DFT results

Formula	Symmetry	Theory	Shear modulus μ [GPa]	Elastic modulus [GPa]
rhombohedral CdGa4As4S	No. 160	r²SCAN+rVV10	40	100